| Formula | Symmetry | System | Method | Result |
|---|---|---|---|---|
| CoBaF6 | R-3m | - | HISS | maximum site-projected spin moment 3.685 μ_B |
| TiMn2ZnO6 | R3 | -1.5% biaxial strain in the (0001) plane | r²SCAN | maximum site-projected spin moment 4.111 μ_B; E_strain 5.514 meV atom⁻¹; average in-plane stress (tensile positive) -5.842 GPa |
| GdCsS2 | R-3m | - | PBEsol | maximum site-projected spin moment 6.892 μ_B |
| NiGaInScO6 | R3 | - | HSE06 | maximum site-projected spin moment 1.199 μ_B |